DFT results

harmonic transition-state theory on RPBE//rev-vdW-DF2 run on decomposition of SiBrCl2* into SiBrCl* and Cl* over Si/Ti-terminated TiSi2(131) in the C54 phase (lattice constants ordered a < b < c) finished: log10 of the forward rate constant in s⁻¹ (200 °C) = 10.7, log10 of the forward rate constant in s⁻¹ (300 °C) = 11.0, log10 of the forward rate constant in s⁻¹ (400 °C) = 11.2, log10 of the backward rate constant in s⁻¹ (300 °C, per site at unit coverages) = 0.7
RPBE//rev-vdW-DF2 run on dissociation of Al(CH3CH(CH2)CH3)2(acac)* into Al(CH3CH(CH2)CH3)(acac)* and CH3CH(CH2)CH3* on Al/Ir-terminated IrAl(110), acac: acetylacetonate (remark: DFT didn't follow the whole path; the reactant is unbound in this method, so this means little) finished: activation barrier from the adsorbed reactant = 0.69 eV
transition-state theory on rev-vdW-DF2//r²SCAN+rVV10 (no better than guessing on published processes) run on amorphous WO3 with 4.1 OH per nm² (a model of tungsten's native oxide) versus amorphous SiO2 with 4.1 OH per nm², initial uptake of HfI4 with no inhibitor, precursor at 10 Pa (remark: this method missed its lab check on sticking probabilities; first steps on ideal surfaces, not a film's selectivity; one patch of a glass that a learned potential made; the reference surface relaxed to a lower form; the slab has a lower form; this approach missed its lab check on selectivity) finished: log10 of the uptake rate on oxidised W over that on SiO2 (150 °C) = -0.1, log10 of the uptake rate on oxidised W over that on SiO2 (250 °C) = -0.7
r²SCAN+rVV10 run on methylated a-SiO2 (SiOCH model) with 2.8 Si-CH3 and 1.4 OH per nm², reaction O-H* + PH3 → O-PH2* + H2, surface cell area 1.45 nm² (remark: not checked against measurements; one patch of a glass that a learned potential made; the slab may have a lower form) finished: reaction energy (from the separated reactants to the adsorbed products) = 0.14 eV, reaction energy (from the separated reactants to the separated products) = 0.18 eV, desorption energy of the gaseous product = 0.04 eV
r²SCAN+rVV10//rev-vdW-DF2 run on *CH3OH → *CH3O + *H on t-MoSi2(112) (tetragonal phase, Si-terminated) (remark: not checked against measurements) finished: reaction energy (each species adsorbed separately) = -1.41 eV
r2SCAN meta-GGA run on amorphous In-Ga-Zn oxide (In:Ga:Zn = 1:1:4), Ga atom (neighbours O at 1.81, 1.83 and 1.85 Å; nearest metal Zn at 2.80 Å; 1.88 Å from the defect) with the most spin in its sphere at an O vacancy (charge +1; the missing O was bonded to 1 Ga and 2 Zn; nearest metals Zn at 1.8 Å, Ga at 1.9 Å, Zn at 2.3 Å, Zn at 3.5 Å and Zn at 3.6 Å) (remark: a learned potential made the glass; this form is never the stable one in HSE06) finished: net s spin on the atom (in its PAW sphere) = 0.051 electrons, net p spin on the atom (in its PAW sphere) = 0.082 electrons, net d spin on the atom (in its PAW sphere) = 0.011 electrons
r²SCAN+rVV10 run on originally adsorbate-free amorphous Al2O3 following oxygen-to-chlorine exchange (5.4 O removed per nm², 2 Cl added per O removed), 1.11 nm² supercell (remark: a rebuilt layer, which a real surface needn't reach; one patch of a glass that a learned potential made) finished: mean Bader charge (added Cl bonded to 1 Al) = -0.82 e, mean Cl-Al bond length (added Cl bonded to 1 Al) = 2.134 Å
DFT-LDA run on Ca-substituted rocksalt MgO (1 Ca_Mg per 16-f.u. cell), relaxed to zero stress (remark: not checked against measurements) finished: energy relative to 0.937 rock-salt MgO + 0.063 rock-salt CaO = 54.6 meV per formula unit
r2SCAN meta-GGA run on amorphous indium gallium zinc oxide with an atomic ratio of In:Ga:Zn = 5:1:3, O atom (bonded to 2 In, 1 Ga and 1 Zn; 2.86 Å from the defect) (the higher in coupling of 2 such) at an O vacancy holding one H (charge +1; as H on metal; the missing O was bonded to 2 In and 1 Zn; nearest metals In at 2.1 Å, In at 2.1 Å, Zn at 2.2 Å, In at 3.2 Å and Zn at 3.2 Å) (remark: such values missed their lab check; a learned potential made the glass) finished: quadrupole coupling C_Q of ¹⁷O = 2.82 MHz, field-gradient asymmetry η = 0.19
HSE06 hybrid DFT run on gallium mononitride, N_i center, net spin moment: 2 μB for charge +1, 1 μB for charge 0 (remark: such values missed their lab check) finished: relaxation energy (charge +1, from the geometry of charge 0) = 1.03 eV, Huang Rhys factor (charge +1, from the geometry of charge 0) = 28, effective phonon energy (charge +1, along the +1/0 configuration coordinate) = 33 meV, relaxation energy (charge 0, from the geometry of charge +1) = 0.88 eV, Huang Rhys factor (charge 0, from the geometry of charge +1) = 23, effective phonon energy (charge 0, along the +1/0 configuration coordinate) = 35 meV
r²SCAN+rVV10 run on layered hexagonal (held flat) Ga0.75Sc0.25N with O on 6.25% of anion sites and compensating vacancies on 2.08% of cation sites, cell and ions relaxed to zero stress, single Ga35Sc12N45O3 SQS cell finished: effective coordination number of Ga = 4.0, mean bond length of Ga = 1.983 Å, effective coordination number of Sc = 4.6, mean bond length of Sc = 2.111 Å, effective coordination number of N = 4.1, mean bond length of N = 2.014 Å
CCSD(T)//ωB97X-D3(BJ) run on gas-phase dissociative electron attachment e⁻ + GeMe3F → GeMe2F⁻ + CH3 (remark: not checked against measurements) finished: thermochemical threshold energy at 0 K = 1.75 eV
HISS run on O vacancy in the vicinity of the a-InGaZnO4/a-SiO2 interface (model no. 2), 0.5 Å into the amorphous InGaZnO4 from interface 2, total charge 0, reaction: among the atoms of the O vacancy + H2, a step that breaks In-Si, Zn-O and H-H and forms In-O, In-O, In-O, In-H, Zn-O, Zn-O and Si-H (remark: one path at one site in one model; not checked against measurements) finished: reaction energy (final less initial state) = -0.97 eV
rev-vdW-DF2 run on the reaction SiH2F2* → SiHF2* + H* on Ru/Si-terminated CsCl-type RuSi(110) (remark: not checked against measurements) finished: reaction energy (each species adsorbed separately) = 0.03 eV
HSE06 hybrid DFT run on O dangling bond (backed by one Si) with Cl in place of the O near the interface of SiO2 on the polar faces of 4H-SiC, depth 3.3 Å from interface 1 into amorphous SiO2, 4H-SiC Si face (0001) (remark: one site in one model; not checked against measurements) finished: passivation reaction energy (negative if exothermic) exchanging atoms with Cl2 molecules and O2 molecules (Fermi level at mid-gap of 4H-SiC) = -0.41 eV
ωB97M(2)//PBE0-D3(BJ) run on gas-phase reaction Sn(OiPr)2 → Sn(OiPr) + OiPr (remark: not checked against measurements) finished: bond dissociation enthalpy at 298 K = 357.1 kJ/mol
r2SCAN meta-GGA run on Mo impurity at the (11-21) symmetric tilt boundary with [1-100] tilt axis in hexagonal close-packed Ru, 1 solute atom per 0.84 nm² (remark: this method missed its lab check) finished: segregation energy from a substitutional site in bulk Ru (negative if bound) (most stable site) = -0.19 eV
HSE06 on r²SCAN+rVV10 geometries run on slab model of the monoclinic HfO2 (100) surface (P21/c, free-standing, 4 cation layers), bare surfaces (remark: not checked against measurements; the k-mesh can miss a band edge) finished: ionisation energy (mean of both faces) = 8.29 eV, electron affinity (mean of both faces) = 3.03 eV, computed band gap (counting any surface states) = 5.25 eV
DFT (PBEsol) run on Al adatom on the CsCl-type RhAl(211) surface with mixed Al/Rh termination, ideal bulk-truncated surface (remark: not checked against measurements; this ideal face wouldn't be stable in equilibrium) finished: effective formation energy (against the bulk, stoichiometric crystal at 300 °C) = 0.09 eV
rev-vdW-DF2//r²SCAN+rVV10 run on Si(100)-2×1:H, with a single H on every dimer atom, Mo(C6H6)2 adsorbed, surface cell area 1.18 nm² (remark: not checked against measurements; a structure isn't fully relaxed) finished: molecular adsorption energy (negative if bound) = -0.57 eV
r²SCAN+rVV10 run on initially bare m-ZrO2(-111) after adsorption of 5.3 HCl/nm², 1.33 nm² supercell (remark: a rebuilt layer, which a real surface needn't reach; from a provisional projection) finished: mean ICOHP of the intact back bonds to O before the modification (surface Zr bonded to 1 Cl of the added atoms) = -4.10 eV, mean ICOHP of the intact back bonds to O after the modification (surface Zr bonded to 1 Cl of the added atoms) = -4.14 eV
rev-vdW-DF2 run on fragmentation of surface-bound CH3C into surface-bound CH3 and a carbon adatom on the silicon-terminated (011) face of MnP-type RhSi (axes chosen so that b < a < c) (remark: this method missed its lab check) finished: activation barrier from the adsorbed reactant = 1.82 eV
scalar-relativistic r²SCAN run on Cs + Cs system (two neutral atoms in free space), for the lowest-energy unrestricted determinant found finished: expectation value of S² (0.35 Å apart) = 0.00, expectation value of S² (0.4 Å apart) = 0.00, expectation value of S² (0.45 Å apart) = 0.00, expectation value of S² (0.5 Å apart) = 2.00, expectation value of S² (0.6 Å apart) = 2.00, expectation value of S² (0.7 Å apart) = 2.00
r2SCAN meta-GGA run on substitutional N at the O site in a-InGaZnO with In:Ga:Zn = 5:1:6, charge -1, as a nitride ion, with N bonded to Zn at 1.87 Å, Zn at 1.88 Å, Zn at 1.90 Å, Zn at 1.92 Å (remark: a learned potential made the glass) finished: highest harmonic wavenumber of the defect's atoms, with the host held = 704 cm-1, Bader charge of that N = -1.50 e